DFT results

According to r2SCAN+rVV10, a shorted capacitor of polar (Pca21) Hf0.5Zr0.5O2 (001) between Ti-ended TiN(111) electrodes (8 cation planes thick, ordered alloy, rock-salt TiN strained to fit the film, abrupt single-domain model, polarization counted from cubic fluorite, polarized from bottom to top, with one added O atom between cation planes 4 and 5 from the bottom, one per 79 Å², neutral cell, planes counted from the interface that the polarization points away from) (remark: not checked against measurements; the added atom left the layer that it was put in; the film became distorted at an interface) has a density of states at the Fermi level in cation plane 7 of 0.057 per eV per cation and a density of states at the Fermi level in cation plane 8 of 0.33 per eV per cation.